Task: estimate the r2SCAN result for HfAuZn2 (Cmcm).
Answer: V/N 17 Å3/atom

Q: What does r2SCAN give for ScTiNi2H6 (Amm2, No. 38)?
A: The ratio of absorption cross-section to particle volume for a small sphere suspended in water at wavelengths of 400 to 700 nm is 18 μm²/μm³ and the ratio of absorption cross-section to particle volume for a small sphere suspended in water at wavelengths of 700 to 1350 nm is 8.9 μm²/μm³.

Q: What does r2SCAN give for Cs4AgAuF (P21/m, No. 11)?
A: The average net Bader charge per Cs atom is 0.70 e, the average net Bader charge per Ag atom is -0.92 e, the average net Bader charge per Au atom is -1.00 e and the average net Bader charge per F atom is -0.89 e.

Q: What does r2SCAN give for ordered Hf0.5Zr0.5Rh (Cmcm, No. 63)?
A: The C44 is 97.7 GPa, the C55 is 77.3 GPa and the C66 is 48.1 GPa.